HfO2 (Pca21), Rh on Hf's site by HSE06 hybrid DFT => PL band width W(300 K) for hole capture by the -2 state 0.72 eV
ordered ZnSe0.25S0.75 (P-43m, No. 215), P on the Se site (P_Se), ordered phase of the alloy by HSE06 hybrid DFT (remark: not checked against measurements) => emission linewidth at 300 K for electron capture by the 0 charge state 0.38 eV
ordered Mg0.125Zn0.875Se (F-43m, No. 216), Fe interstitial (Fe_i), ordered phase of the alloy by HSE06 hybrid DFT (remark: a lower state may be missing; this method missed its lab check on levels) => PL band width W(300 K) for hole capture by the +1 state 0.44 eV
zircon-type ZrSiO4, Ni interstitial (Ni_i) by DD-RSH-CAM (remark: a lower state may be missing; this method missed its lab check on levels) => PL band width W(300 K) for hole capture by the +1 state 0.80 eV